Within r2SCAN, Au₂Ca₃C₁₆ (P6/mmm, hexagonal) is found to have a volume of 13 Å^3/atom.

Within r²SCAN+D4, SiTeS (P2₁/c, monoclinic) is found to have a volume of 29 Å^3/atom.

Within r²SCAN+D4, boron monoselenide (R3̄m, rhombohedral) is found to have a volume of 16 Å^3/atom.

Within r2SCAN, Ti₉Hf₃Na₄N₁₆ (P1, triclinic) is found to have a volume of 11 Å^3/atom.